Within transition-state theory on r2SCAN+rVV10, the reaction Ru(tmm)(CO)3 → Ru(tmm)(CO)2* + CO* (Ru(tmm)(CO)3 = tricarbonyl(trimethylenemethane)ruthenium) at a full inhibitor layer of p-toluidine (bound by toluidine → C7H8N* + ½ H2; 5.6 per nm²) on clean (100) surface of TiN (A = 1.78 nm², P = 10 Pa) (remark: not checked against measurements; a surface atom is drawn up, over an unknown barrier; from a constrained structure, not a true saddle; its electronic state is in doubt; with estimated vibrations) is found to have a Arrhenius activation energy of the reaction from the adsorbed state (250 °C) of 6.43 eV, a log10 of the prefactor of the reaction from the adsorbed state in s⁻¹ (250 °C) of 11.3, a log10 of the rate constant of the reaction from the adsorbed state in s⁻¹ (250 °C) of -50.6 and a log10 of the reaction probability per collision (250 °C) of -65.6.